Calculated properties

| compound | system | theory | remark | total-energy difference E − E(polar) [meV per 5-atom cell] |
|---|---|---|---|---|
| single quintuple layer of In₂S₂Se in the α-In₂Se₃ type with S-In-S-In-Se atomic sheets from the bottom | a polar AbBaC stacking with its lattice relaxed independently, compared with the polar form whose tetrahedral metal is at the bottom | r2SCAN | not checked against measurements | 4.83 |